Hf substituting for Zr (site 1 of 2) in Zr3Ir2NiZnAl2 in Cm (1 in 9) was studied in DFT-r2SCAN, where its average DOS within approximately ±0.4 eV of the Fermi level equals 0.541 states/eV per atom. Within DFT-HSE06, the Ir2 Mg1 O6(001) surface in P4$_{2}$/mnm, tetragonal (13.9 Å film) is found to have a computed band gap E$_{g}$ of 0.00 eV. Ba1 Ca1 Mg1 in I4mm, tetragonal was studied in r2SCAN+rVV10, where its average DOS within approximately ±0.4 eV of the Fermi level equals 1.028 states/eV per atom. Sb2 Te5 in C2/m, monoclinic was studied in SevenNet-l3i5+D3(BJ) (machine-learned potential), where its bulk modulus B$_{0}$ equals 28 GPa. Within PET-OMat-S (machine-learned potential), Nb1 Ta1 V1 W1 in F-43m, cubic (remark: without LO-TO splitting) is found to have an ω$_{max}$(Γ) of 230 cm⁻¹. Within r2SCAN+D3(BJ), Sn incorporated on the P sublattice (Sn$_\text{P}$) in Al3 Cu1 P2 Se2 in P-4m2, tetragonal (1 in 8) is found to have a substitution energy of 3.04 eV. Al7 As1 P3 Sb3 in R3m, rhombohedral was studied in r2SCAN50, where its computed largest eigenvalue gap in the neighborhood of the Fermi level equals 2.867 eV and its computed highest occupied to lowest unoccupied eigenvalue gap equals 2.867 eV. the Ge1 La1 Ni1(11-20) surface in P6$_{3}$/mmc, hexagonal (4.1 Å film) was studied in PET-OMat-S (machine-learned potential), where its E$_{surf}$ equals 1.15 J/m^2.